DFT results

Fe3Co2Ni2 (R3m, #160) by DFT-r2SCAN -> average DOS within approximately ±0.4 eV of the Fermi level 0.895 states/eV per atom, electron spin polarization in an energy window around E_F -70.34 %, highest spin moment of any atom 2.890 μ_B
TaMo3S6Se2 (P-6m2, #187), neutral V_Se center, 48-atom cell by DFT-r2SCAN -> average DOS within approximately ±0.4 eV of the Fermi level 0.177 states/eV per atom
Si2C (P2/m) by BLYP -> average DOS within approximately ±0.4 eV of the Fermi level 0.115 states/eV per atom
PtAuGa2 (P-3m1), Ag substituting for Au, 1 in 9 by DFT-HSE06 -> average DOS within approximately ±0.4 eV of the Fermi level 0.313 states/eV per atom
ZrTi2Al5 (I4/mmm, #139), Si_Al center (next to 8 Al and 4 Zr), 1 in 25 by BEEF-vdW -> average DOS within approximately ±0.4 eV of the Fermi level 0.534 states/eV per atom
Ca4MgAg (P4/mmm, #123), neutral Ca_i center, 24-atom cell by DFT-PBEsol -> average DOS within approximately ±0.4 eV of the Fermi level 0.875 states/eV per atom
SrPdSn3 (I4mm, #107), neutral V_Sn center (9-fold site), 25-atom cell by DFT-HSE06 -> average DOS within approximately ±0.4 eV of the Fermi level 0.318 states/eV per atom
NbW3SSe7 (Pm, #6), neutral V_W center (site 1 of 3), 24-atom cell by rVV10 (remark: doubtful: the cell, or its vacuum, may be too small for this result) -> average DOS within approximately ±0.4 eV of the Fermi level 0.230 states/eV per atom
Ti4CoBi2 (C2/c, #15) by DFT-HSE06 -> average DOS within approximately ±0.4 eV of the Fermi level 0.552 states/eV per atom
RuInO4 (P2/c, #13) by optB88-vdW (remark: not the ground state) -> average DOS within approximately ±0.4 eV of the Fermi level 0.655 states/eV per atom, electron spin polarization in an energy window around E_F 4.31 %, highest spin moment of any atom 0.913 μ_B
Si5CGe4 (P1), Sb substituting for Ge (site 4 of 4), 1 in 12 by DFT-PBEsol -> average DOS within approximately ±0.4 eV of the Fermi level 0.111 states/eV per atom
RuIr2Cu2Al4 (C2), Fe substituting for Ru, 1 in 4 by DFT-PBEsol -> average DOS within approximately ±0.4 eV of the Fermi level 0.622 states/eV per atom, electron spin polarization in an energy window around E_F -0.49 %, net magnetic moment of the simulation cell (spin only) 3.084 μ_B, highest spin moment of any atom 1.827 μ_B
Al3N2As (I-4m2, #119), Se_As center, under -0.75% of biaxial strain in the (001) plane (on the ordered crystal's own axes), 20% Se by vdW-DF-cx -> average DOS within approximately ±0.4 eV of the Fermi level 0.111 states/eV per atom
CoNi4Cu3 (P2/m, #10), neutral N_i center, 32-atom cell by DFT-PBEsol -> average DOS within approximately ±0.4 eV of the Fermi level 1.204 states/eV per atom, electron spin polarization in an energy window around E_F -35.89 %, net magnetic moment of the simulation cell (spin only) 9.592 μ_B, highest spin moment of any atom 1.696 μ_B
Ni7Li3Cu2 (Pmm2, #25) by DFT-r2SCAN -> average DOS within approximately ±0.4 eV of the Fermi level 0.772 states/eV per atom, electron spin polarization in an energy window around E_F -54.59 %, highest spin moment of any atom 0.590 μ_B, excess enthalpy over a mechanical mixture of Pmm2 Ni7Cu5 and Pmm2 Ni7Li5 -22.00 meV/atom
Na2MnSnO4 (P2/m, #10), Al_Mn center, 1 in 4 by SOGGA -> average DOS within approximately ±0.4 eV of the Fermi level 0.060 states/eV per atom, electron spin polarization in an energy window around E_F -7.35 %, net magnetic moment of the simulation cell (spin only) 14.81 μ_B, highest spin moment of any atom 4.414 μ_B